Simulation summary

HSE12 gives the CsGeTaS$_{5}$(100) surface in P$\bar{1}$ (13.2 Å slab) a theoretical band gap of 2.5 eV. Experimentally, bulk CsGeTaS5 (triclinic) has a band gap of 1.99 eV.